Calculated properties

* CsRbOsO4 (space group I-4, No. 82), I-4 atomic arrangement with 78% mixed pairs: DFT-LDA electron effective mass 2.61 electron masses
* ZrGeSi2O8 (space group Pm, No. 6): LAK electron effective mass 0.80 electron masses
* C7H8Cl2O4 (space group C2, No. 5), under 4 GPa pressure: DFT-LDA electron effective mass 4.15 electron masses
* C8H10N2 (space group P21/c), at 8 GPa: r2SCAN+D3(BJ) (remark: doubtful) electron effective mass 1.29 electron masses
* lutetium sulfide (space group Pnma, No. 62), uniaxial strain ε = +1% along [001]: DFT (PBEsol) electron effective mass 0.40 electron masses
* CsRb2ReO4 (space group I-4, No. 82): DFT (PBEsol) (remark: doubtful) electron effective mass 2.29 electron masses
* MgScNO (space group Pbcm, No. 57), under 3 GPa pressure: HSE06 hybrid DFT electron effective mass 0.63 electron masses
* MgCoAl4O8 (space group F-43m, No. 216): revTPSS electron effective mass 3.28 electron masses
* C4H9NSe3 (space group P212121, No. 19): r2SCAN+D3(BJ) electron effective mass 1.66 electron masses
* rhombohedral S (space group R-3), +2.25% biaxial strain in the (0001) plane, other dimensions held: rev-vdW-DF2 electron effective mass 0.83 electron masses
* Cs2AlInC4O12 (space group P-1, No. 2): DFT (PBEsol) (remark: doubtful) electron effective mass 1.41 electron masses
* Mg4HgPbSe4Te2 (space group Cm), +3% biaxial strain in the (010) plane: r2SCAN meta-GGA electron effective mass 0.27 electron masses
* K2HgSiSe4 (space group I-42m, No. 121): DFT-LDA (remark: doubtful) electron effective mass 0.45 electron masses
* SrLa2Se2F4 (space group I4/mmm): PBEsol+D3 electron effective mass 0.52 electron masses
* AlGaS2 (space group Cm, No. 8): DFT-LDA (remark: doubtful) electron effective mass 0.49 electron masses
* paratellurite (tellurium dioxide), (001) biaxial strain, ε = +2%: r2SCAN meta-GGA electron effective mass 0.95 electron masses
* Ga2STe2 (space group Imm2, No. 44): DFT-LDA electron effective mass 0.15 electron masses
* Na5H4F (space group R-3m, No. 166): DFT (PBEsol) electron effective mass 0.50 electron masses
* carbon diselenide (space group Pbcn, No. 60): rev-vdW-DF2 (remark: doubtful) electron effective mass 1.06 electron masses
* carbon ditelluride (space group P42/mnm, No. 136), under 2 GPa pressure: LDA+SOC (remark: doubtful: the gap is so narrow that the bands may be inverted) electron effective mass 0.45 electron masses
* Be2BO3H (space group R-3c, No. 167): mTASK (remark: doubtful) electron effective mass 7.35 electron masses
* RbGaHf2O6 (space group P4/mmm, No. 123): DFT (PBEsol) electron effective mass 0.44 electron masses
* methane (space group I-43m, No. 217), under 1 GPa pressure: optB88-vdW electron effective mass 0.64 electron masses
* SrCaPb2Te4 (space group Imma), Imma order with 62% unlike pairs: r2SCAN meta-GGA electron effective mass 0.16 electron masses
* C14H8Se2 (space group Pbca, No. 61): HSE06+D3 electron effective mass 2.66 electron masses
* half-Heusler TiNiGe: DFT-LDA electron effective mass 0.87 electron masses
* krypton (space group P63/mmc, No. 194), +2% axial strain along [1-100] at fixed cross-section: DFT-LDA electron effective mass 0.40 electron masses; vs lab value: unstrained Kr (solid, Fm-3m): electron mass 0.5 m_e (from Wannier series of methyl iodide impurity, impurity absorption spectra)
* Cd3ZnSe4 (space group R3m, No. 160): SCAN electron effective mass 0.09 electron masses
* C8H6N2O2S4 (space group P-1, No. 2), under 0.5 GPa pressure: r2SCAN-L electron effective mass 1.08 electron masses
* Ca6SbP5 (space group P31m, No. 157): r2SCAN meta-GGA electron effective mass 0.30 electron masses
* K2HgSnSe4 (space group I-42m, No. 121): HLE16 electron effective mass 0.65 electron masses
* In2O3 (space group C2/m): r2SCAN meta-GGA electron effective mass 0.16 electron masses; vs lab value: In2O3 (Ia-3): electron mass 0.3 m_e (crystalline)